Calculations on Pb$_4$O$_2$TeSe [No. 38] with r2SCAN yield a density of 8.394 g/cm³, a mean distance to the nearest neighbour of 2.589 Å, a lattice constant a of 6.968 Å, a lattice constant b of 4.057 Å, a lattice constant c of 14.94 Å and a mean distance from the Pb site to its 2 nearest neighbours of 2.402 Å.